Computed values

[r2SCAN on HSE06 geometries] beta-Si3N4 (P63/m, hexagonal), native N interstitial, charge 0, spin 1/2, about Cs symmetry, nucleus: N with 3 Si at 1.71 to 1.74 Å, 3.7 Å from the atom with the most spin, mean of 2 alike: quadrupole coupling eQVzz/h of ¹⁴N = -2.22 MHz, net spin on the atom (in its Voronoi cell) = 0.024 electrons